Relaxed structures from a DFT study of In on P's site near the interface of Al2O3 on In-terminated InP(001)

They can include metastable forms and reference structures, such as a clean host or a free molecule. Learned potentials proposed many of the starting structures, and made any amorphous part.

A periodic cell (Al58H2In57O98P47, charge +3, net moment 1 μB), relaxed in HSE06:
262
Lattice="11.8136 0 0 0 11.8136 0 0.3338 0.4991 31.6408" pbc="T T T"
H 4.377 1.473 0.065
In 11.249 6.618 0.142
O 7.785 10.847 0.215
In 5.82 0.065 0.444
In 2.94 2.673 0.35
In 0.292 11.489 0.38
In 11.299 3.681 0.493
In 8.672 9.175 0.984
In 2.934 8.886 1.068
P 4.443 4.532 1.449
P 7.398 1.707 1.641
P 7.226 7.313 1.804
P 1.471 1.357 1.899
P 1.257 7.297 1.897
P 10.48 10.517 2.047
P 4.547 10.437 2.076
In 5.882 3.183 3.086
In 8.864 0.254 3.218
In 2.991 5.862 3.167
In 11.846 2.913 3.335
In 3.026 0.09 3.491
In 5.925 8.869 3.48
In 0.062 8.967 3.461
In 8.583 6.264 3.625
P 4.547 1.681 4.717
P 1.505 4.471 4.696
P 7.469 10.473 4.712
P 10.29 1.619 4.81
P 7.331 4.472 4.778
P 4.349 7.388 4.759
P 10.368 7.486 4.854
P 1.534 10.43 4.894
In 5.971 0.134 6.219
In 3.01 3.057 6.244
In 11.825 0.137 6.286
In 8.87 3.093 6.324
In 0.072 5.957 6.266
In 5.882 6.008 6.292
In 2.999 8.932 6.329
In 8.885 9.046 6.306
P 1.513 1.618 7.704
P 7.404 1.595 7.736
P 4.434 4.54 7.738
P 10.367 4.562 7.734
P 1.492 7.478 7.735
P 7.387 7.528 7.687
P 4.487 10.477 7.689
P 10.369 10.485 7.75
In 8.899 0.152 9.238
In 5.943 3.095 9.22
In 11.861 3.09 9.218
In 2.991 6.04 9.228
In 8.896 6.083 9.19
In 5.943 9.018 9.21
In 11.847 8.992 9.215
In 2.999 11.951 9.188
P 7.425 4.608 10.64
P 1.498 10.5 10.643
P 4.452 1.633 10.654
P 10.388 1.627 10.677
P 1.491 4.602 10.669
P 4.479 7.523 10.658
P 10.372 7.532 10.67
P 7.42 10.485 10.669
In 5.975 0.202 12.13
In 2.986 3.138 12.121
In 8.927 3.159 12.118
In 2.966 9.001 12.09
In 8.902 9.015 12.145
In 5.984 6.084 12.167
In 11.854 6.08 12.182
In 11.862 11.971 12.182
P 4.455 10.493 13.482
P 1.494 1.722 13.598
P 7.448 1.717 13.569
P 4.478 4.597 13.584
P 10.388 4.595 13.638
P 7.485 7.532 13.649
P 1.509 7.587 13.63
P 10.344 10.496 13.617
In 3.041 12.023 14.919
In 3.01 6.077 15.045
In 5.993 9.135 14.969
In 8.915 0.252 15.057
In 5.946 3.14 15.082
In 11.772 8.998 15.124
In 11.843 3.158 15.175
In 8.957 6.039 15.175
P 4.607 7.556 16.424
P 1.41 10.717 16.36
P 4.627 1.453 16.461
P 7.275 10.746 16.453
P 10.39 1.625 16.635
P 7.426 4.557 16.632
P 1.568 4.668 16.58
P 10.487 7.428 16.728
In 2.981 9.103 17.426
In 8.814 9.103 17.52
In 3.048 2.926 17.672
In 6.331 6.429 17.945
In 0.336 0.451 18.134
In 8.829 2.968 18.145
O 1.49 7.952 18.333
In 6.039 0.355 18.449
In 0.485 6.166 18.414
O 7.28 8.115 18.579
O 1.483 2.045 18.79
O 7.729 1.429 19.164
O 4.425 3.341 19.164
H 9.61 4.001 19.287
O 2.679 10.16 19.265
O 8.604 10.249 19.323
O 3.335 6.005 19.663
Al 1.297 9.015 19.701
O 4.318 0.717 19.776
O 5.621 10.289 19.78
O 0.648 4.622 19.898
Al 7.114 9.317 19.875
Al 4.562 4.851 19.993
O 6.042 5.845 19.952
O 11.412 9.386 19.952
O 11.5 11.824 20.055
Al 1.09 2.953 20.238
Al 10.07 10.682 20.279
Al 3.952 10.878 20.289
O 11.722 6.997 20.606
Al 4.349 2.268 20.747
Al 7.928 1.48 20.966
O 11.398 2.5 21.07
Al 3.039 6.842 21.119
O 2.248 8.373 21.064
O 6.22 2.244 21.167
O 2.57 2.977 21.213
O 9.493 0.502 21.321
Al 0.402 5.543 21.367
O 7.125 8.28 21.361
Al 6.17 6.757 21.499
Al 10.95 8.386 21.46
O 4.715 4.073 21.597
O 9.561 9.591 21.574
Al 11.363 0.794 21.715
O 8.503 3.115 21.723
O 3.139 10.725 21.948
Al 6.676 3.749 22.128
O 2.064 5.697 22.135
O 4.504 6.934 22.105
Al 10.228 3.308 22.159
O 7.291 12.077 22.217
O 4.236 1.25 22.382
O 10.884 4.949 22.387
O 1.195 0.976 22.569
Al 3.046 4.123 22.563
O 6.888 5.512 22.555
O 9.829 7.445 22.6
Al 8.449 8.637 22.635
O 0.316 9.121 22.646
Al 2.137 9.324 22.564
Al 5.916 1.187 22.829
Al 2.813 0.371 23.005
Al 8.939 11.626 23.017
O 10.83 11.567 23.188
O 10.909 2.49 23.574
O 6.47 2.791 23.616
Al 10.19 6.085 23.61
O 1.599 3.778 23.736
O 2.899 8.196 23.721
O 8.534 10.067 23.814
Al 0.935 2.135 23.929
O 4.105 4.798 23.891
Al 3.823 6.639 23.906
Al 11.748 10.3 23.924
O 7.606 7.793 24.013
Al 7.149 6.119 24.243
O 1.756 10.406 24.187
O 8.818 1.169 24.258
O 8.891 5.291 24.482
O 6.102 0.577 24.637
O 2.772 1.218 24.59
O 11.658 6.445 24.566
Al 1.15 5.207 24.747
Al 7.313 1.849 24.821
O 5.318 6.96 24.791
Al 10.255 1.798 25.183
Al 2.368 9.036 25.172
Al 8.175 9.059 25.235
O 2.546 6.127 25.28
Al 5.018 4.525 25.357
O 6.735 4.847 25.433
O 10.972 9.684 25.387
O 12.049 1.592 25.464
O 6.365 9.674 25.559
O 9.425 7.718 25.751
Al 11.324 7.85 25.818
Al 8.474 4.255 25.921
Al 5.383 8.282 25.962
Al 6.132 11.339 26.043
Al 3.724 1.379 26.05
O 10.176 3.451 26.149
O 4.552 2.991 26.187
O 7.818 2.603 26.298
O 1.203 8.43 26.332
O 3.702 8.849 26.301
O 1.072 4.413 26.363
O 9.762 0.621 26.635
O 8.57 9.871 26.835
Al 10.268 10.632 26.839
O 4.633 11.848 26.806
O 4.435 5.396 26.902
Al 0.785 1.074 26.991
Al 2.587 5.343 26.967
O 11.038 6.604 27.178
Al 9.279 6.778 27.216
O 6.481 7.608 27.237
O 12.091 11.285 27.231
Al 11.523 3.731 27.255
O 2.451 1.405 27.361
O 7.014 12.135 27.439
O 8.542 5.2 27.465
Al 8.425 1.414 27.654
Al 2.587 8.227 27.672
Al 4.661 3.667 27.909
O 1.9 6.601 28.035
O 11.703 2.146 28.13
Al 5.448 6.428 28.173
Al 7.607 9.058 28.176
O 2.951 4.127 28.376
O 10.778 9.613 28.393
Al 12.075 6.333 28.523
O 4.12 7.653 28.496
Al 5.516 12.013 28.55
O 5.963 4.724 28.637
O 8.779 7.651 28.607
O 6.012 9.865 28.646
O 4.824 2.073 28.673
Al 0.437 10.448 28.729
O 11.988 4.577 28.83
O 1.981 9.565 28.844
O 8.254 2.836 28.899
Al 7.688 4.494 28.859
Al 3.212 1.458 28.964
O 9.299 0.647 29.277
O 3.841 11.697 29.407
Al 10.917 1.347 29.523
Al 5.178 8.602 29.542
Al 1.677 3.856 29.563
Al 9.931 8.593 29.59
O 11.456 7.353 29.743
O 8.455 9.759 29.654
O 6.104 7.139 29.892
O 11.972 11.784 29.945
O 6.54 12.191 30.041
O 2.211 2.249 30.135
Al 3.007 10.35 30.066
Al 8.122 11.386 30.096
O 7.977 4.852 30.599
O 4.158 9.235 30.785
O 10.741 2.508 30.893
In 8.637 2.837 30.998
O 1.705 4.525 31.194
O 10.186 8.602 31.364
O 2.093 10.656 31.516
In 6.63 6.137 31.6

A periodic cell (Al58H2In57O98P47, charge +3, net moment 1 μB), relaxed in HSE06:
262
Lattice="11.8136 0 0 0 11.8136 0 0.3338 0.4991 31.6408" pbc="T T T"
In 11.605 6.551 0.014
O 7.38 10.56 0.042
H 4.299 1.364 0.057
In 0.148 11.453 0.335
In 2.95 2.522 0.413
In 5.752 11.812 0.453
In 8.544 8.963 0.561
In 2.921 8.987 0.947
P 4.4 4.421 1.388
P 7.49 1.643 1.57
In 10.239 4.068 1.676
P 7.138 7.25 1.747
P 1.363 7.277 1.829
P 10.306 10.308 1.821
P 1.365 1.286 1.878
P 4.496 10.429 2.141
In 5.88 3.08 3.059
In 3.004 5.757 3.141
In 8.859 0.067 3.16
In 8.716 6.018 3.281
In 11.758 8.881 3.345
In 5.896 8.767 3.426
In 0.084 2.675 3.541
In 2.917 11.845 3.499
P 4.511 1.592 4.681
P 1.511 4.396 4.703
P 7.34 4.423 4.685
P 4.33 7.287 4.726
P 10.309 7.354 4.738
P 7.431 10.361 4.679
P 1.435 10.303 4.828
P 10.233 1.386 4.858
In 3.021 2.98 6.248
In 5.893 5.902 6.226
In 11.832 5.894 6.213
In 8.867 8.904 6.228
In 5.938 11.844 6.176
In 8.808 2.988 6.253
In 2.941 8.827 6.266
In 11.791 11.776 6.333
P 7.372 7.421 7.648
P 4.443 10.369 7.632
P 1.498 1.512 7.667
P 7.366 1.494 7.7
P 10.337 4.449 7.664
P 4.444 4.462 7.719
P 1.458 7.375 7.702
P 10.315 10.321 7.753
In 8.885 5.973 9.143
In 5.928 2.996 9.199
In 11.836 2.995 9.168
In 2.972 5.948 9.193
In 5.919 8.919 9.156
In 11.823 8.868 9.211
In 2.985 11.852 9.156
In 8.866 11.862 9.201
P 4.437 1.532 10.631
P 10.369 1.526 10.634
P 1.47 4.503 10.633
P 7.421 4.508 10.61
P 4.463 7.431 10.624
P 1.486 10.395 10.61
P 7.386 10.386 10.637
P 10.344 7.413 10.66
In 2.97 3.046 12.088
In 8.918 3.059 12.09
In 5.984 5.998 12.123
In 2.964 8.916 12.066
In 8.874 8.919 12.118
In 5.963 11.923 12.115
In 11.848 11.869 12.136
In 11.845 5.977 12.164
P 4.484 4.507 13.54
P 4.452 10.4 13.476
P 1.491 1.605 13.557
P 7.445 1.623 13.557
P 10.372 4.497 13.621
P 1.498 7.506 13.605
P 7.452 7.452 13.638
P 10.323 10.409 13.582
In 3.028 11.919 14.91
In 3.06 6.032 14.986
In 5.983 9.062 14.992
In 11.819 3.016 15.119
In 5.947 3.063 15.061
In 8.929 5.952 15.142
In 11.761 8.932 15.095
In 8.919 11.977 15.053
P 4.642 1.352 16.438
P 1.645 4.505 16.435
P 1.391 10.641 16.364
P 4.563 7.519 16.459
P 7.296 10.661 16.469
P 10.403 1.523 16.64
P 7.399 4.501 16.626
P 10.468 7.344 16.692
In 2.907 9.031 17.52
In 8.839 9.04 17.583
In 3.091 2.824 17.668
In 6.321 6.401 17.943
In 8.834 2.906 18.106
In 0.54 5.99 18.138
In 0.391 0.381 18.178
O 1.426 7.815 18.37
In 6.029 0.304 18.462
O 7.268 8.081 18.613
O 1.47 2.064 18.785
O 7.725 1.392 19.152
O 4.436 3.32 19.158
H 9.642 3.957 19.215
O 2.562 10.092 19.298
O 8.571 10.228 19.366
O 3.43 6.03 19.647
O 4.271 0.696 19.766
O 0.65 4.717 19.85
Al 1.121 8.74 19.82
O 5.566 10.26 19.765
Al 7.074 9.309 19.886
Al 4.606 4.831 19.983
O 6.101 5.811 19.966
O 11.283 9.391 19.954
O 11.498 11.833 20.082
Al 1.094 3.021 20.21
Al 10.032 10.732 20.3
Al 3.868 10.847 20.263
Al 4.345 2.254 20.743
O 11.886 7.213 20.761
Al 7.93 1.489 20.956
O 11.41 2.554 21.036
O 6.222 2.23 21.141
Al 3.126 6.856 21.108
O 2.34 8.383 21.096
O 2.569 3.03 21.201
O 9.499 0.552 21.315
Al 0.466 5.65 21.332
O 7.137 8.302 21.393
Al 6.209 6.757 21.5
O 4.748 4.074 21.591
Al 10.911 8.503 21.556
Al 11.365 0.85 21.712
O 8.51 3.151 21.677
O 9.531 9.731 21.692
O 3.142 10.763 21.958
Al 10.239 3.375 22.113
Al 6.685 3.754 22.096
O 2.127 5.72 22.101
O 4.561 6.981 22.127
O 7.298 12.07 22.21
O 10.914 5.03 22.31
O 4.236 1.278 22.381
O 6.946 5.521 22.548
O 1.198 1.017 22.56
Al 3.069 4.158 22.568
O 9.805 7.518 22.632
O 0.353 9.242 22.65
Al 2.175 9.356 22.565
Al 8.411 8.703 22.7
Al 5.921 1.19 22.815
Al 2.811 0.409 23.018
Al 8.954 11.611 23.004
O 10.838 11.632 23.206
O 10.907 2.551 23.535
O 6.511 2.789 23.572
Al 10.266 6.133 23.58
O 1.6 3.839 23.756
O 2.903 8.238 23.759
Al 0.945 2.188 23.913
O 4.136 4.867 23.855
Al 3.817 6.684 23.897
O 8.505 10.105 23.899
Al 11.811 10.41 23.943
O 7.569 7.831 24.081
Al 7.303 6.108 24.207
O 1.821 10.492 24.215
O 8.822 1.165 24.25
O 8.983 5.312 24.456
O 11.716 6.51 24.543
O 6.079 0.597 24.644
O 2.755 1.353 24.566
Al 7.312 1.852 24.792
Al 1.166 5.237 24.808
O 5.277 6.932 24.876
Al 10.255 1.808 25.137
Al 2.422 9.116 25.204
O 2.594 6.097 25.328
Al 8.163 9.103 25.314
O 12.026 1.56 25.404
Al 5.052 4.815 25.357
O 6.81 4.914 25.421
O 11.022 9.731 25.371
O 6.347 9.756 25.665
O 9.467 7.762 25.754
Al 11.391 7.923 25.817
Al 8.512 4.248 25.896
Al 3.683 1.635 26.031
Al 5.428 8.299 26
O 4.614 3.2 26.144
O 10.188 3.436 26.105
Al 6.022 11.433 26.108
O 7.814 2.611 26.26
O 3.761 8.91 26.323
O 1.023 4.482 26.436
O 1.268 8.491 26.36
O 9.738 0.611 26.674
Al 10.308 10.632 26.836
O 4.545 12.089 26.841
Al 0.803 1.128 26.947
O 8.622 9.862 26.925
Al 2.635 5.313 27.031
O 4.509 5.588 26.991
O 11.144 6.663 27.143
Al 9.395 6.755 27.173
O 0.299 11.338 27.207
O 2.388 1.707 27.302
Al 11.481 3.727 27.276
O 6.577 7.7 27.304
O 8.649 5.195 27.427
O 6.884 12.223 27.499
Al 8.358 1.409 27.624
Al 2.676 8.292 27.718
Al 4.776 3.912 27.85
O 11.642 2.117 28.096
O 2.031 6.628 28.063
O 3.043 4.068 28.282
Al 5.522 6.571 28.278
Al 7.819 8.926 28.267
O 10.897 9.528 28.301
Al 0.377 6.305 28.46
Al 5.273 0.73 28.572
O 6.101 4.883 28.638
O 8.943 7.544 28.64
O 4.239 7.861 28.568
Al 0.515 10.426 28.653
O 4.802 2.422 28.755
O 8.279 2.862 28.797
O 2.119 9.714 28.806
Al 2.969 2.305 28.907
Al 7.799 4.547 28.854
O 11.722 4.619 28.858
O 6.477 9.864 29.021
O 9.073 0.58 29.299
Al 10.769 1.14 29.332
O 3.557 12.26 29.407
Al 10.164 8.473 29.582
O 11.784 7.454 29.666
Al 5.296 8.741 29.678
O 8.787 9.677 29.798
Al 7.717 11.136 29.887
O 11.889 11.7 29.88
O 6.345 0.529 30.014
O 6.106 7.197 30.009
Al 3.029 10.729 29.991
O 1.909 2.84 30.344
Al 12.091 3.666 30.337
O 10.79 2.42 30.616
O 8.04 4.761 30.622
O 4.251 9.645 30.709
In 8.599 2.611 30.838
O 10.214 8.134 31.369
O 2.061 10.763 31.461
O 11.837 4.896 31.623
In 6.679 6.041 31.612

A periodic cell (Al58H2In57O98P47, charge +2), relaxed in HSE06:
262
Lattice="11.8136 0 0 0 11.8136 0 0.3338 0.4991 31.6408" pbc="T T T"
H 4.375 1.46 0.083
In 11.03 6.511 0.079
O 7.784 10.848 0.22
In 2.905 2.649 0.408
In 0.322 11.509 0.404
In 5.812 0.072 0.458
In 11.26 3.776 0.575
In 8.682 9.191 1.013
In 2.922 8.859 1.075
P 4.435 4.524 1.471
P 7.412 1.698 1.656
P 1.24 7.253 1.834
P 7.262 7.291 1.815
P 1.51 1.301 1.977
P 4.578 10.385 2.069
P 10.506 10.51 2.066
In 5.888 3.175 3.091
In 8.897 0.25 3.241
In 11.761 2.949 3.212
In 2.946 5.878 3.173
In 0.115 8.916 3.428
In 5.948 8.832 3.485
In 3.07 11.848 3.493
In 8.624 6.227 3.625
P 4.573 1.652 4.725
P 1.499 4.415 4.678
P 7.488 10.451 4.716
P 10.338 1.608 4.817
P 7.352 4.451 4.788
P 4.369 7.358 4.772
P 10.398 7.468 4.852
P 1.554 10.392 4.899
In 5.996 0.115 6.218
In 3.014 3.042 6.217
In 0.105 5.917 6.24
In 11.848 0.117 6.266
In 8.899 3.061 6.313
In 5.901 5.986 6.293
In 3.019 8.904 6.328
In 8.913 9.024 6.295
P 1.533 1.597 7.702
P 7.427 1.576 7.743
P 4.448 4.511 7.736
P 10.386 4.546 7.731
P 1.507 7.447 7.736
P 7.41 7.511 7.69
P 4.505 10.458 7.694
P 10.395 10.464 7.75
In 5.96 3.076 9.211
In 11.879 3.071 9.203
In 3.01 6.016 9.218
In 8.917 6.064 9.181
In 5.963 9 9.202
In 11.866 8.968 9.203
In 3.015 11.936 9.178
In 8.923 11.943 9.229
P 7.441 4.592 10.639
P 1.513 10.482 10.641
P 4.468 1.616 10.656
P 10.405 1.611 10.677
P 1.506 4.583 10.67
P 4.495 7.505 10.657
P 10.389 7.514 10.672
P 7.437 10.469 10.671
In 3 3.122 12.114
In 8.942 3.144 12.11
In 2.981 8.986 12.082
In 8.919 8.998 12.139
In 5.991 12 12.124
In 5.999 6.069 12.159
In 11.87 6.063 12.175
In 11.879 11.955 12.173
P 4.467 10.48 13.483
P 1.507 1.709 13.599
P 7.461 1.706 13.569
P 4.49 4.585 13.585
P 10.399 4.582 13.639
P 7.497 7.519 13.65
P 1.522 7.575 13.63
P 10.357 10.484 13.616
In 3.052 12.01 14.915
In 3.022 6.065 15.042
In 6.005 9.122 14.965
In 8.927 0.239 15.051
In 5.958 3.129 15.079
In 11.784 8.986 15.12
In 11.854 3.145 15.17
In 8.968 6.027 15.171
P 4.615 7.547 16.426
P 1.418 10.71 16.362
P 7.282 10.739 16.45
P 4.632 1.447 16.463
P 10.397 1.615 16.635
P 7.433 4.55 16.634
P 1.575 4.66 16.58
P 10.494 7.42 16.729
In 2.989 9.097 17.425
In 8.821 9.098 17.517
In 3.052 2.92 17.674
In 6.338 6.423 17.946
In 0.343 0.447 18.135
In 8.836 2.961 18.141
O 1.496 7.949 18.333
In 6.04 0.354 18.447
In 0.49 6.162 18.411
O 7.287 8.111 18.578
O 1.486 2.044 18.796
O 7.727 1.431 19.163
O 4.423 3.343 19.168
H 9.619 3.99 19.285
O 2.683 10.159 19.263
O 8.606 10.252 19.316
O 3.333 6.008 19.664
Al 1.299 9.016 19.697
O 4.319 0.72 19.778
O 5.622 10.291 19.775
O 0.647 4.623 19.899
Al 7.116 9.318 19.869
O 11.414 9.389 19.946
Al 4.559 4.854 19.998
O 6.04 5.846 19.954
O 11.502 11.827 20.057
Al 1.09 2.954 20.241
Al 10.069 10.686 20.277
Al 3.953 10.881 20.29
O 11.721 7 20.605
Al 4.349 2.27 20.754
Al 7.924 1.486 20.965
O 11.395 2.504 21.07
Al 3.036 6.845 21.121
O 2.246 8.377 21.063
O 6.217 2.251 21.167
O 2.568 2.98 21.219
O 9.49 0.505 21.316
Al 0.398 5.546 21.369
O 7.122 8.283 21.355
Al 6.166 6.761 21.502
Al 10.949 8.388 21.458
O 4.711 4.077 21.601
O 9.56 9.586 21.562
Al 11.362 0.799 21.716
O 8.502 3.12 21.721
O 3.137 10.73 21.945
Al 6.673 3.753 22.133
O 2.061 5.7 22.132
O 4.5 6.94 22.106
Al 10.225 3.311 22.162
O 7.288 12.083 22.213
O 4.237 1.249 22.386
O 10.875 4.954 22.383
O 1.193 0.982 22.571
Al 3.042 4.128 22.57
O 6.883 5.516 22.556
O 9.826 7.448 22.597
Al 8.446 8.64 22.628
O 0.313 9.128 22.642
Al 2.133 9.33 22.562
Al 5.916 1.189 22.839
Al 2.809 0.373 23.012
Al 8.936 11.637 23.017
O 10.826 11.569 23.178
O 10.907 2.496 23.576
O 6.473 2.793 23.617
Al 10.182 6.088 23.611
O 1.592 3.786 23.738
O 2.89 8.202 23.72
O 8.526 10.072 23.799
Al 0.936 2.139 23.938
O 4.101 4.805 23.895
Al 3.812 6.644 23.914
Al 11.745 10.309 23.922
O 7.597 7.799 24.003
Al 7.138 6.127 24.247
O 1.756 10.418 24.177
O 8.82 1.179 24.256
O 8.881 5.299 24.483
O 6.109 0.579 24.636
O 2.765 1.234 24.59
O 11.654 6.45 24.557
Al 7.315 1.854 24.828
Al 1.144 5.212 24.759
O 5.309 6.97 24.791
Al 10.251 1.818 25.196
Al 2.358 9.045 25.171
Al 8.163 9.071 25.224
O 2.538 6.135 25.284
Al 5.004 4.54 25.373
O 6.724 4.855 25.435
O 10.964 9.698 25.379
O 12.043 1.602 25.468
O 6.349 9.682 25.548
O 9.416 7.73 25.741
Al 11.313 7.859 25.813
Al 8.467 4.267 25.93
Al 5.368 8.293 25.967
Al 6.125 11.346 26.049
Al 3.709 1.395 26.062
O 4.536 3.006 26.197
O 10.176 3.475 26.154
O 7.82 2.614 26.298
O 1.188 8.441 26.322
O 3.688 8.863 26.298
O 1.07 4.419 26.37
O 9.755 0.641 26.636
O 8.554 9.896 26.807
Al 10.262 10.656 26.833
O 4.622 11.861 26.798
O 4.418 5.41 26.91
Al 0.771 1.1 27.007
Al 2.573 5.355 26.988
O 11.026 6.593 27.155
Al 9.269 6.791 27.211
O 6.466 7.617 27.232
O 12.098 11.304 27.224
Al 11.514 3.761 27.278
O 2.44 1.427 27.368
O 7.004 12.152 27.438
O 8.527 5.215 27.469
Al 8.42 1.428 27.672
Al 2.573 8.248 27.678
Al 4.64 3.678 27.927
O 1.883 6.625 28.032
O 11.686 2.169 28.139
Al 5.438 6.441 28.183
Al 7.591 9.088 28.154
O 2.937 4.151 28.405
O 10.752 9.669 28.371
Al 12.056 6.368 28.523
O 4.11 7.667 28.491
O 5.95 4.735 28.637
O 8.763 7.686 28.581
O 5.984 9.881 28.615
Al 5.506 12.013 28.558
O 4.81 2.081 28.677
Al 0.425 10.476 28.734
O 11.989 4.61 28.842
O 1.969 9.585 28.839
O 8.24 2.85 28.905
Al 7.674 4.505 28.868
Al 3.199 1.466 28.977
O 9.296 0.668 29.281
O 3.828 11.702 29.402
Al 5.171 8.617 29.536
Al 10.912 1.377 29.552
Al 1.662 3.872 29.609
Al 9.912 8.639 29.562
O 8.427 9.795 29.614
O 11.423 7.437 29.683
O 6.092 7.15 29.892
O 11.968 11.806 29.955
O 6.53 12.194 30.045
O 2.194 2.25 30.142
Al 2.999 10.355 30.073
Al 8.12 11.408 30.107
O 7.957 4.868 30.603
O 4.159 9.245 30.779
O 10.728 2.549 30.898
In 8.642 2.867 31.018
O 1.692 4.499 31.251
O 10.14 8.649 31.329
O 2.095 10.654 31.523
In 6.603 6.143 31.615
